formula	system	functional	remark	result
InAs (F-43m) with Cd on 3.7% of the In sites (6.6×10²⁰ cm⁻³)	periodic array of neutral dopants, at the undoped r2SCAN+rVV10 lattice, no spin-orbit coupling	r2SCAN	not checked against measurements	shift of the valence band edge on doping (aligned at the host's cores) 0.084 eV; spectral weight kept by the valence band edge 96 %; share of the valence band edge on Cd 2.6 %; shift of the conduction band edge on doping (aligned at the host's cores) 0.072 eV; spectral weight kept by the conduction band edge 99 %; share of the conduction band edge on Cd 1.1 %
In-doped SiGe (F-43m, 8.7×10²⁰ cm⁻³, 3.7% of Si sites substituted)	ordered alloy, periodic array of neutral dopants, at the undoped r2SCAN lattice, no spin-orbit coupling	r2SCAN	not checked against measurements	shift of the valence band edge on doping (aligned at the host's cores) 0.244 eV; spectral weight kept by the valence band edge 80 %; share of the valence band edge on In 8.5 %; shift of the conduction band edge on doping (aligned at the host's cores) 0.056 eV; spectral weight kept by the conduction band edge 97 %; share of the conduction band edge on In 1.6 %
N-doped SiGe (F-43m, 7.3×10²⁰ cm⁻³, 3.12% of Si sites substituted)	ordered alloy, periodic array of neutral dopants, at the undoped r2SCAN lattice, no spin-orbit coupling	TASK on r2SCAN geometries	not checked against measurements	shift of the valence band edge on doping (aligned at the host's cores) -0.057 eV; spectral weight kept by the valence band edge 94 %; share of the valence band edge on N 2.0 %; shift of the conduction band edge on doping (aligned at the host's cores) 0.010 eV; spectral weight kept by the conduction band edge 58 %; share of the conduction band edge on N 3.7 %
2H-WS2:Cl (P63/mmc, [Cl] = 5.7×10²⁰ cm⁻³, 1.56% of S sites)	bulk layered crystal, periodic array of neutral dopants, at the undoped r2SCAN+rVV10 lattice, no spin-orbit coupling	TASK on r2SCAN+rVV10 geometries	not checked against measurements; its carriers are neither clearly free nor bound	shift of the valence band edge on doping (aligned at the host's cores) -0.024 eV; spectral weight kept by the valence band edge 99 %; share of the valence band edge on Cl 0.2 %; spin splitting of the valence band edge (minority minus majority) 0.023 eV